Calculated properties

PBEsol run on LaN2OTa(010) surface in P21/m, d_slab = 5.8 Å finished: IP = 4.23 eV